Computed values

Compound & System & Functional & Remark & QCC C_Q for In-115 [MHz] \\
\hline
amorphous phase of InGaZnO₄ (270 K/ps quench) & In atom (bonded to 5 O at 2.06 to 2.29 Å), defect-free, quenched sample 8 & r²SCAN with semicore states & such values missed their lab check, which had only other elements; a learned potential made the glass & 208 \\